{"compound": "Li4SnSiS6", "space_group": "P1", "system": "+1.5% uniaxial strain along [100]", "method": "PET-OMAD-S (machine-learned potential)", "volume [Å³ per atom]": 20.5}
{"compound": "IrRhGa₄", "space_group": "P4/mmm", "method": "DFT-r2SCAN", "E_form [eV per atom]": -0.47}
{"compound": "SrAlB₂O₆", "space_group": "R3̄", "method": "DFT-r2SCAN", "volume [Å³ per atom]": 10.8}
{"compound": "Au₂CdSnS₄", "space_group": "Pmn2₁", "system": "on the lattice of Au2CdGeS4", "method": "DFT-PBEsol", "direction-averaged hole mass mh (harmonic mean) [m_e]": 0.732}
{"compound": "A15 Nb3Sn", "space_group": "Pm-3n", "method": "OFR2", "density of states within about 0.2 eV of the Fermi energy [states/eV per atom]": 1.482}
{"compound": "MgSn₂As₂", "space_group": "R3̄m", "method": "PET-MAD-S 1.6 (machine-learned potential)", "remark": "without LO-TO splitting", "highest Γ-point phonon frequency [cm⁻¹]": 202}
{"compound": "Ba₂GaSe", "space_group": "Cmcm", "system": "+4.5% shear strain between [100] and [001]", "method": "DFT (LDA)", "density of states within about 0.2 eV of the Fermi energy [states/eV per atom]": 0.630}
{"compound": "wurtzite MgSe", "space_group": "P63mc", "system": "-1.5% uniaxial strain along [11-20]", "method": "DFT-PBEsol", "volume [Å³ per atom]": 26.0}